When Ga in Ag at 415 °C and −1.5 GPa is calculated with PBEsol energies in the five-frequency model (remark: positive pressure is hydrostatic tension), the Q (impurity diffusion) is 1.70 eV.
When Cd in Cu at 385 °C and −1.5 GPa is calculated with PBEsol energies in the five-frequency model (remark: positive pressure is hydrostatic tension), the Q (impurity diffusion) is 2.04 eV.
We ran PBEsol energies in the five-frequency model on Sn in Cu at 425 °C and found that its Q (impurity diffusion) is 1.80 eV.